Simulation summary

Fe₅Co₆In in #71, -1.6% (001) biaxial strain
functional: BEEF-vdW
net moment: 1.93 μB/atom

Co5NiCu in I4mm
functional: DFT-PBEsol
net moment: 1.23 μB/atom

Ti₂ZrMoSe₈ in #12, (100) in-plane biaxial strain of +3%, no out-of-plane cell relaxation
functional: rVV10
net moment: 0.17 μB/atom

C₄H₁₂Br₄CuN₂ in #15, at 3 gigapascals
functional: r²SCAN+D4
net moment: 0.04 μB/atom

MnSb₄Se₇ in #12, magnetic ordering: 120° spiral
functional: DFT (LDA)
net moment: 0.00 μB/atom

Sr₃RuFe₂O₉ in #164, +1% (11-20) biaxial strain
functional: GAM
net moment: 0.76 μB/atom

VPt₂Se₅Te in #156
functional: hybrid DFT (HSE06)
net moment: 0.17 μB/atom

C₁₄H₈Fe₂N₆O₄S₄ in #2, at 8 gigapascals
functional: TM
net moment: 0.05 μB/atom